Computed values

PBEsol predicts that Ag₁₂Sn₃Sb in Pmm2, #25 (uniaxially strained by -4.5% along [100]) has an electronic density of states near the Fermi level (within about 0.4 eV) of 0.250 states/eV per atom, an E_strained − E_unstrained of 11.74 meV atom⁻¹ and a uniaxial tensile stress (negative in compression) of -4.536 GPa.